Computed values

At the GGA-PBEsol level, CdZn3Se2Te2 (Pm) (at 1 GPa) (remark: doubtful) shows a hole mass (harmonic mean over directions) of 0.455 m_e. According to r2SCAN+D3(BJ), RuO4 (C2/c) (-1.6% uniaxial strain along [001]) (remark: doubtful) has a hole mass (harmonic mean over directions) of 2.394 m_e. At the GGA-PBE level, Mg2PBr (P-6m2, hexagonal) (shear strain of +1.5% between the [1-100] and [11-20] directions) (remark: doubtful) shows a hole mass (harmonic mean over directions) of 0.884 m_e. According to optB88-vdW, CsRbClI (P4mm) (-1.2% biaxial strain in the (001) plane) (remark: doubtful) has a hole mass (harmonic mean over directions) of 1.436 m_e. At the r2SCAN meta-GGA level, H2Cd2SiO5 (Imm2) (on the lattice of H2Zn2SiO5) shows a hole mass (harmonic mean over directions) of 2.123 m_e. According to GLLB-SC, rhombohedral barium titanate ((0001)-plane biaxial strain: +2%) has a hole mass (harmonic mean over directions) of 1.592 m_e. At the PBE+D3(BJ) level, GeSi2N4 (Pm, monoclinic) ((100)-plane biaxial strain: -0.8%) shows a hole mass (harmonic mean over directions) of 1.237 m_e. At the r2SCAN meta-GGA level, Sr2HfPbO6 (I4/m, tetragonal) (remark: doubtful) shows a hole mass (harmonic mean over directions) of 1.347 m_e. According to DFT-LDA, Al5PAs2Sb2 (Cm, monoclinic) has a hole mass (harmonic mean over directions) of 0.324 m_e. At the r2SCAN meta-GGA level, Hg2FI (I4mm, tetragonal) shows a hole mass (harmonic mean over directions) of 0.723 m_e. At the GGA-PBEsol level, ScAlN2 (R-3m, rhombohedral) ((10-10)-plane biaxial strain: -0.5%) shows a hole mass (harmonic mean over directions) of 0.484 m_e, an energy relative to the unstrained cell of 0.870 meV/atom and a mean in-plane stress, positive in tension of -2.651 GPa. According to GGA-PBE, InGaAl3N5 (R3m) (+2% biaxial strain in the (0001) plane, other dimensions held) has a hole mass (harmonic mean over directions) of 0.658 m_e, an energy relative to the unstrained cell of 11.63 meV/atom and a mean in-plane stress, positive in tension of 7.680 GPa. At the GGA-PBEsol level, barium chloride (Pnma, orthorhombic) (lattice fixed to that of BaBr2) shows a hole mass (harmonic mean over directions) of 1.743 m_e. At the r2SCAN meta-GGA level, MgCdZn2Si2O8 (C2, monoclinic) ((010)-plane biaxial strain: -1.5%) (remark: doubtful) shows a hole mass (harmonic mean over directions) of 3.516 m_e. According to PBE+D3(BJ), KBH8O7 (P-1, triclinic) (remark: doubtful) has a hole mass (harmonic mean over directions) of 6.830 m_e. According to mBJ, MgZnSe2 (Cm) has a hole mass (harmonic mean over directions) of 0.604 m_e.